DFT results

* Q³ α-cristobalite SiO2(101) surface (4.9 SiOH nm⁻²), band of the bend of OH bonded to Si (the highest in wavenumber of 3 such; one mode per cell) at the reacting site before the step Sn-O-H* + HfCl4 → Sn-O-HfCl3* + HCl (earlier: SnCl4 binds at O-H and loses Cl as HCl, then H2O replaces the grafted group's Cl with OH, releasing HCl (three times)), cell area 1.6 nm²: rev-vdW-DF2 (remark: not checked against measurements) IR intensity per cell with the field normal to the surface 19 km/mol